Simulation summary

Compound, System, Theory, Remark, Result
the reaction Al(N(CH3)2)I* → Al(N(CH3)2)* + I* on Al-terminated D023-ZrAl3(110), -, rev-vdW-DF2, -, "breaking Al-I bond distance at the TS 3.52 Å; magnitude of the imaginary vibrational wavenumber at the saddle point, slab kept rigid 43 1/cm; Bader charge on the adsorbate in the transition state (net) -1.10 e; ΔE_ZPE‡ for the forward reaction -0.02 eV"
"elementary step AlI3* → AlI2* + I* on RhAl(110) (Al/Rh termination, Cl precoverage 5.9 nm⁻²)", in-plane cell area 1.01 nm², rev-vdW-DF2, the saddle has no imaginary mode on a rigid slab, breaking Al-I bond distance at the TS 3.55 Å; Bader charge on the adsorbate in the transition state (net) 0.59 e; ΔE_ZPE‡ for the forward reaction -0.01 eV